Calculated properties

rhombohedral Zn₂SnGeO₆ [R3]; DFT (PBE); theoretical widest DOS gap near the Fermi level EF 1.153 eV; theoretical energy separation between the highest filled and lowest empty states 1.153 eV
triclinic Ga₄Al₂AsP₅ [P1]; MS2 (remark: doubtful: it includes the strain energy of another functional's geometry); mixing enthalpy with respect to Cc Ga₂AlP₃ and Cc Ga₂AlAs₃ 5.860 meV/atom